Compound; Space group; System; Method; Result
Cu1 S1 Se1; Pca2_1; -; DFT (PBE); maximum distance from Se to its first-shell neighbors 2.211 Å
Ga1 Se1 Te1 Tl1; Fmmm; -0.8% uniaxial deformation along [100]; DFT (PBEsol); "maximum distance from Se to its first-shell neighbors 2.455 Å; mean lateral strain ε_lat 0.225 %"
Ca1 Mn1 S1 Se1; Cm; +1.6% uniaxial deformation along [100]; DFT (PBEsol); "maximum distance from Se to its first-shell neighbors 2.912 Å; mean lateral strain ε_lat -0.485 %"
Cd3 Hg3 S4 Se2; Cm; +0.8% uniaxial deformation along [100]; DFT (PBEsol); "maximum distance from Se to its first-shell neighbors 2.654 Å; mean lateral strain ε_lat -0.295 %"
monoclinic InSe; C2/m; +0.75% uniaxial strain along [010]; PBE+D3(BJ); "maximum distance from Se to its first-shell neighbors 2.729 Å; mean lateral strain ε_lat -0.308 %"
Ge3 Pb1 Se4; Cm; +2% equibiaxial strain in (010); DFT (PBEsol); "maximum distance from Se to its first-shell neighbors 3.261 Å; strain along the (010) plane normal -1.230 %"
S2 Se2 Sn1 Zr1; P2/m; -1.5% equibiaxial strain in (100); PBE+D3(BJ); "maximum distance from Se to its first-shell neighbors 2.736 Å; strain along the (100) plane normal 1.538 %"
InNbS2Se2; Pm; +1.5% uniaxial strain along [001]; PBE+D3(BJ); "maximum distance from Se to its first-shell neighbors 2.739 Å; mean lateral strain ε_lat -0.022 %"
Cr2SeTe; Pmn21; -; DFT (PBEsol); maximum distance from Se to its first-shell neighbors 2.609 Å
Cd1 Se1 Te2 Zn2; Cm; +1.2% equibiaxial strain in (010); r2SCAN meta-GGA; "maximum distance from Se to its first-shell neighbors 2.682 Å; strain along the (010) plane normal -0.896 %"
Mo4 S4 Se1 Te3; Pm; -0.5% equibiaxial strain in (001); r2SCAN+D3(BJ); "maximum distance from Se to its first-shell neighbors 2.542 Å; strain along the (001) plane normal 0.232 %"
alpha-GeSe; Pnma; +1.5% uniaxial deformation along [001]; r2SCAN+rVV10; "maximum distance from Se to its first-shell neighbors 2.558 Å; mean lateral strain ε_lat -0.359 %"